At the optB88-vdW level, a neutral vacant vanadium site in Tl2VF6 (Fm-3m) (36-atom cell, from the pure elements) (remark: doubtful: it includes the strain energy of another functional's geometry) shows a defect formation energy of 9.98 eV.